Calculated properties

compound & space group & case & method & remark & IP [eV] \\
\hline
InBiO4 & Cmmm & (010) surface, 10.6 Å film & HISS & - & 9.14 \\
β-AlLiH4 & - & (001) face, 5.2 Å film & r²SCAN & - & 6.84 \\
CrPS3Te & - & sheet & GGA-PBEsol & - & 5.51 \\
CdCa2Sb2 & Cmc21, No. 36 & (010) face, 8.6 Å film & BEEF-vdW & - & 3.51 \\
RaTe & - & slab model of the (110) surface, about 13 Å thick & HSE03 & - & 4.09 \\
Ag2SO3 & P21/c, No. 14 & (001) face, 14.1 Å film & HSE12 & - & 6.93 \\
BaKSb & F-43m, No. 216 & (110) face, 17.3 Å film & r²SCAN & - & 3.11 \\
InBiSb2Se6 & Cm, No. 8 & two-dimensional (2D) nanosheet, 1 layer & HSE06+D3 & doubtful & 5.78 \\